{"formula": "monoclinic P21/c HfO2 with 3.12% cation-site Mg doping and 1.56% of O sites vacant for charge compensation", "case": "clamped to the polar phase's (111) plane at 0% biaxial strain, in its own lowest orientation, one quasi-random Hf31MgO63 cell", "xc": "r²SCAN", "remark": "not checked against measurements", "average clamped static dielectric constant": 25.6, "out-of-plane static dielectric constant at constant strain, long axis about 55° and twofold axis about 55° off the film normal, the normal lying in its acute angle": 20.5, "tr(ε∞)/3": 4.47, "smallest principal component of the clamped static dielectric tensor": 15.4, "ε2^S (static, ε1^S ≤ ε2^S ≤ ε3^S, principal values)": 22.5, "ε_max^S (static, largest principal value)": 39.0}
{"formula": "Hf0.5Zr0.5O2:Ti (6.25 cat%) in the monoclinic P21/c phase", "case": "clamped to the polar phase's (111) plane at +2% biaxial strain, in its own lowest orientation, one quasi-random Hf15Zr15Ti2O64 cell", "xc": "PBEsol", "remark": "not checked against measurements", "average clamped static dielectric constant": 22.1, "static permittivity normal to the film at fixed strain, with its long axis at about 55° to the film's normal, its twofold axis at about 55° to the film's normal and the normal within its obtuse angle": 23.0, "tr(ε∞)/3": 5.44, "smallest principal component of the clamped static dielectric tensor": 17.6, "ε2^S (static, ε1^S ≤ ε2^S ≤ ε3^S, principal values)": 23.9, "ε_max^S (static, largest principal value)": 24.9}
{"formula": "t-phase Hf0.5Zr0.5O2 (space group P42/nmc) with 3.12 cation% Te", "case": "stress-free, one quasi-random Zr16Hf15TeO64 cell", "xc": "r2SCAN+rVV10", "remark": "this method missed its lab check; functionals disagree widely", "average clamped static dielectric constant": 62.1, "smallest principal component of the clamped static dielectric tensor": 18.5, "ε2^S (static, ε1^S ≤ ε2^S ≤ ε3^S, principal values)": 80.8, "ε_max^S (static, largest principal value)": 87.0}
{"formula": "P42/nmc tetragonal modification of HfO2", "case": "stress-free", "xc": "HSE06", "remark": "the same calculation in r2SCAN+rVV10 missed its lab check; functionals disagree widely", "average clamped static dielectric constant": 81.3, "smallest principal component of the clamped static dielectric tensor": 17.1, "ε2^S (static, ε1^S ≤ ε2^S ≤ ε3^S, principal values)": 113.3, "ε_max^S (static, largest principal value)": 113.3}
{"formula": "polar orthorhombic (Pca21) ZrO2 with Ga on 6.25% of the cation sites and compensating vacancies on 1.56% of the O sites", "case": "(111) film at +2% biaxial strain, one quasi-random Zr30Ga2O63 cell", "xc": "r²SCAN", "remark": "not checked against measurements; the polar phase is strongly distorted", "average clamped static dielectric constant": 31.7, "clamped out-of-plane dielectric constant of the film (static)": 34.4, "tr(ε∞)/3": 4.93, "low-frequency dielectric constant along [100], the long axis, at constant strain": 21.6, "κ along b (static, fixed strain)": 32.9, "κ along the polar axis c (static, fixed strain)": 40.5}
{"formula": "t-phase Hf0.5Zr0.5O2 (space group P42/nmc) with 9.38 cation% Ce", "case": "stress-free, one quasi-random Zr15Hf14Ce3O64 cell", "xc": "HSE06", "remark": "the same calculation in r2SCAN+rVV10 missed its lab check; functionals disagree widely", "average clamped static dielectric constant": 59.3, "smallest principal component of the clamped static dielectric tensor": 20.0, "ε2^S (static, ε1^S ≤ ε2^S ≤ ε3^S, principal values)": 74.3, "ε_max^S (static, largest principal value)": 83.7}
{"formula": "HfO2 (polar orthorhombic, No. 29) doped with Y and Ta on 6.25% and 6.25% of the cation sites respectively", "case": "stress-free, one quasi-random Hf28Y2Ta2O64 cell", "xc": "HSE06", "average clamped static dielectric constant": 21.5, "low-frequency dielectric constant along [100], the long axis, at constant strain": 18.9, "κ along b (static, fixed strain)": 23.5, "κ along the polar axis c (static, fixed strain)": 22.1}
{"formula": "Ba-doped, O-deficient tetragonal Hf0.5Zr0.5O2 (P42/nmc) with Ba on 6.25% of cation sites and compensating vacancies on 3.12% of O sites", "case": "stress-free, one quasi-random Hf15Zr15Ba2O62 cell", "xc": "LDA", "remark": "the same calculation in r2SCAN+rVV10 missed its lab check; the tetragonal cell is distorted, and is tetragonal only on average; linear only in small fields", "average clamped static dielectric constant": 30.7, "smallest principal component of the clamped static dielectric tensor": 26.8, "ε2^S (static, ε1^S ≤ ε2^S ≤ ε3^S, principal values)": 29.6, "ε_max^S (static, largest principal value)": 35.8}
{"formula": "polar Pca2₁ phase of Hf0.5Zr0.5O2 with 6.25 cat.% La and compensating vacancies on 1.56% of O sites", "case": "(111) film at -2% biaxial strain, one quasi-random Hf15Zr15La2O63 cell", "xc": "r²SCAN", "remark": "not checked against measurements", "average clamped static dielectric constant": 24.0, "clamped out-of-plane dielectric constant of the film (static)": 26.1, "tr(ε∞)/3": 4.83, "low-frequency dielectric constant along [100], the long axis, at constant strain": 21.1, "κ along b (static, fixed strain)": 24.6, "κ along the polar axis c (static, fixed strain)": 26.4}
{"formula": "monoclinic (P21/c) HfO2 with Gd on 12.5% of the cation sites and compensating vacancies on 3.12% of the O sites", "case": "clamped to the polar phase's (111) plane at +2% biaxial strain, in its own lowest orientation, one quasi-random Hf28Gd4O62 cell", "xc": "PBEsol", "remark": "not checked against measurements", "average clamped static dielectric constant": 19.1, "static permittivity normal to the film at fixed strain, with its long axis at about 55° to the film's normal, its twofold axis at about 55° to the film's normal and the normal within its obtuse angle": 19.5, "tr(ε∞)/3": 4.98, "smallest principal component of the clamped static dielectric tensor": 16.4, "ε2^S (static, ε1^S ≤ ε2^S ≤ ε3^S, principal values)": 19.8, "ε_max^S (static, largest principal value)": 21.0}
{"formula": "rutile-type TiO2 with 1 substitutional Pb on the Ti sublattice and 2 interstitial H per 8-formula-unit cell", "case": "lowest arrangement found, stress-free, space group Cm, the ideal rutile cell's axes a ≤ b, single domain at 0 K and fixed strain", "xc": "PBEsol", "remark": "the same calculation in r2SCAN+rVV10 missed its lab check; undoped rutile TiO2 comes out much too soft", "isotropic average of the static dielectric tensor": 41.2, "static dielectric tensor component εaa": 39.0, "static permittivity εb": 43.9, "c-axis static dielectric constant": 40.8}
{"formula": "monoclinic (P21/c) ZrO2 with Mg on 6.25% of the cation sites and compensating vacancies on 3.12% of the O sites", "case": "stress-free, one quasi-random Zr30Mg2O62 cell", "xc": "HSE06", "average clamped static dielectric constant": 18.5, "smallest principal component of the clamped static dielectric tensor": 16.2, "ε2^S (static, ε1^S ≤ ε2^S ≤ ε3^S, principal values)": 19.2, "ε_max^S (static, largest principal value)": 20.1}
{"formula": "monoclinic P21/c HfO2 with 3.12% cation-site Sr doping and 1.56% of O sites vacant for charge compensation", "case": "clamped to the polar phase's (111) plane at 0% biaxial strain, in its own lowest orientation, one quasi-random Hf31SrO63 cell", "xc": "r2SCAN+rVV10", "remark": "not checked against measurements; the monoclinic phase is strongly distorted", "average clamped static dielectric constant": 25.9, "out-of-plane static dielectric constant at constant strain, long axis about 55° and twofold axis about 55° off the film normal, the normal lying in its acute angle": 20.5, "tr(ε∞)/3": 4.50, "smallest principal component of the clamped static dielectric tensor": 15.5, "ε2^S (static, ε1^S ≤ ε2^S ≤ ε3^S, principal values)": 22.2, "ε_max^S (static, largest principal value)": 39.9}
{"formula": "lanthanum and chlorine co-doped monoclinic ZrO2 (P21/c) with cation-site and anion-site dopant fractions of 3.12% and 1.56% respectively", "case": "stress-free, one quasi-random Zr31LaO63Cl cell", "xc": "LDA", "average clamped static dielectric constant": 20.2, "smallest principal component of the clamped static dielectric tensor": 16.6, "ε2^S (static, ε1^S ≤ ε2^S ≤ ε3^S, principal values)": 20.7, "ε_max^S (static, largest principal value)": 23.1}
{"formula": "Gd+Nb co-substituted HfO2 with the tetragonal P42/nmc structure (cation-site fractions: 12.5% Gd, 12.5% Nb)", "case": "stress-free, one quasi-random Hf24Gd4Nb4O64 cell", "xc": "r2SCAN+rVV10", "remark": "this method missed its lab check; the tetragonal cell is distorted, and is tetragonal only on average", "average clamped static dielectric constant": 37.5, "smallest principal component of the clamped static dielectric tensor": 22.1, "ε2^S (static, ε1^S ≤ ε2^S ≤ ε3^S, principal values)": 40.8, "ε_max^S (static, largest principal value)": 49.5}
{"formula": "superlattice of alternating (001) layers of anatase TiO2 and HfO2", "case": "2 and 2 cation planes in turn, stress-free, space group P21/m, the ideal anatase cell's axes a ≤ b, single domain at 0 K and fixed strain", "xc": "LDA", "remark": "the same calculation in r2SCAN+rVV10 missed its lab check", "isotropic average of the static dielectric tensor": 28.5, "out-of-plane εs": 16.5, "static dielectric tensor component εaa": 41.8, "static permittivity εb": 26.7, "c-axis static dielectric constant": 16.8}
{"formula": "rutile-type TiO2 with 5 Hf substituted for Ti per 8 formula units", "case": "one quasi-random cell, stress-free, space group Imm2, the ideal rutile cell's axes a ≤ b, single domain at 0 K and fixed strain", "xc": "LDA", "remark": "the same calculation in r2SCAN+rVV10 missed its lab check; the cell is polar, so this may be a frozen ferroelectric's response; undoped rutile TiO2 comes out much too soft", "isotropic average of the static dielectric tensor": 43.4, "static dielectric tensor component εaa": 40.7, "static permittivity εb": 40.7, "c-axis static dielectric constant": 49.0}
{"formula": "tetragonal (P42/nmc) Hf0.5Zr0.5O2 with Zn on 9.38% of the cation sites and compensating vacancies on 4.69% of the O sites", "case": "stress-free, one quasi-random Zr15Hf14Zn3O61 cell", "xc": "HSE06", "remark": "the same calculation in r2SCAN+rVV10 missed its lab check; the tetragonal cell is distorted, and is tetragonal only on average", "average clamped static dielectric constant": 25.7, "smallest principal component of the clamped static dielectric tensor": 22.6, "ε2^S (static, ε1^S ≤ ε2^S ≤ ε3^S, principal values)": 26.8, "ε_max^S (static, largest principal value)": 27.6}
{"formula": "tetragonal (P42/nmc) HfO2 with Y on 6.25% of the cation sites and compensating vacancies on 1.56% of the O sites", "case": "clamped to the polar phase's (001) plane at +2% biaxial strain, in its own lowest orientation, one quasi-random Hf30Y2O63 cell", "xc": "PBEsol", "remark": "the same calculation in r2SCAN+rVV10 missed its lab check; the tetragonal cell is distorted, and is tetragonal only on average", "average clamped static dielectric constant": 27.5, "static permittivity normal to the film at fixed strain, with its fourfold axis in the film's plane": 28.1, "smallest principal component of the clamped static dielectric tensor": 18.0, "ε2^S (static, ε1^S ≤ ε2^S ≤ ε3^S, principal values)": 27.8, "ε_max^S (static, largest principal value)": 36.7}
{"formula": "polar Pca2₁ phase of HfO2 with 6.25 cat.% Pr and compensating vacancies on 1.56% of O sites", "case": "stress-free, one quasi-random Hf30Pr2O63 cell", "xc": "HSE06", "average clamped static dielectric constant": 21.7, "low-frequency dielectric constant along [100], the long axis, at constant strain": 19.2, "κ along b (static, fixed strain)": 22.8, "κ along the polar axis c (static, fixed strain)": 23.0}
{"formula": "t-phase ZrO2 (space group P42/nmc) with 6.25 cation% Te", "case": "stress-free, one quasi-random Zr30Te2O64 cell", "xc": "r²SCAN", "remark": "the same calculation in r2SCAN+rVV10 missed its lab check", "average clamped static dielectric constant": 63.7, "smallest principal component of the clamped static dielectric tensor": 19.7, "ε2^S (static, ε1^S ≤ ε2^S ≤ ε3^S, principal values)": 79.1, "ε_max^S (static, largest principal value)": 92.4}
{"formula": "layer-doped t-ZrO2 (P42/nmc, Al cation fraction 6.25%, adjacent cation planes parallel to the polar phase's ac plane filled in succession, charge compensated by vacancies on 1.56% of the O sublattice)", "case": "stress-free, Zr30Al2O63 cell", "xc": "HSE06", "remark": "the same calculation in r2SCAN+rVV10 missed its lab check", "average clamped static dielectric constant": 35.6, "smallest principal component of the clamped static dielectric tensor": 24.0, "ε2^S (static, ε1^S ≤ ε2^S ≤ ε3^S, principal values)": 40.5, "ε_max^S (static, largest principal value)": 42.1}
{"formula": "t-phase (P42/nmc) ZrO2 with Y and Sc dopants on 3.12% and 3.12% of the cation sites and compensating vacancies on 1.56% of the O sublattice", "case": "stress-free, one quasi-random Zr30YScO63 cell", "xc": "HSE06", "remark": "the same calculation in r2SCAN+rVV10 missed its lab check", "average clamped static dielectric constant": 47.8, "smallest principal component of the clamped static dielectric tensor": 19.7, "ε2^S (static, ε1^S ≤ ε2^S ≤ ε3^S, principal values)": 58.7, "ε_max^S (static, largest principal value)": 65.0}
{"formula": "polar Pca2₁ phase of ZrO2 with 12.5 cat.% Y and compensating vacancies on 3.12% of O sites", "case": "(111) film at +2% biaxial strain, one quasi-random Zr28Y4O62 cell", "xc": "PBEsol", "remark": "not checked against measurements; the polar phase is strongly distorted; a more distorted form of the stress-free polar phase is lower; linear only in small fields", "average clamped static dielectric constant": 33.2, "clamped out-of-plane dielectric constant of the film (static)": 31.6, "low-frequency dielectric constant along [100], the long axis, at constant strain": 23.5, "κ along b (static, fixed strain)": 31.5, "κ along the polar axis c (static, fixed strain)": 44.6}